Calculated properties

| compound | space group | case | method | energy relative to the unstrained cell [meV/atom] | uniaxial stress, positive in tension [GPa] |
|---|---|---|---|---|---|
| Al3PAs2 | P63mc | -3% uniaxial strain along [1-100] | r²SCAN | 7.869 | -3.764 |